Simulation summary

Cd₃HgS₃Se in Amm2 was studied in r2SCAN0, where its theoretical largest energy gap near the Fermi level equals 2.282 eV and its theoretical electronic gap between occupied and empty levels equals 2.282 eV. Zn2ZrF8 in C2/m was studied in SCAN+rVV10, where its average electron effective mass equals 0.72 m0. InAlPSb in P1 was studied in GGA-PBEsol (remark: doubtful: it relaxed to a cell whose proportions differ from the given one's by over 8%), where its theoretical electronic gap between occupied and empty levels equals 0.000 eV. A neutral In antisite on the Pt site (next to 6 In and 2 Pt) in Pt₃In₄ in R3̄m (In-rich environment, 28 atoms per supercell) was studied in r2SCAN+SOC (remark: doubtful: it includes the strain energy of another functional's geometry), where its defect formation enthalpy ΔHf equals -0.47 eV. CoGa2 in P21/m was studied in HSE, where its density of electronic states g(E) within roughly 0.4 eV on either side of the Fermi level equals 0.224 states/eV per atom. Sb incorporated on the Se sublattice (site 4 of 5) in HfSn₄Se₁₀ in C2/m (1 out of 20) was studied in optB88-vdW (remark: doubtful: it includes the strain energy of another functional's geometry), where its substitutional energy equals 1.01 eV. Cs₄ZnAs₂(112̄0) surface in R3̄m (slab thickness = 12.3 Å) was studied in r²SCAN, where its E_surf equals 0.23 J m-2. Within HSE, a neutral P monovacancy (next to 1 Al and 3 In) in In₅Al₃P₃As₅ in Pm (supercell size: 32 atoms, reference: pure elements) (remark: doubtful: it includes the strain energy of another functional's geometry) is found to have a defect formation enthalpy ΔHf of 2.79 eV.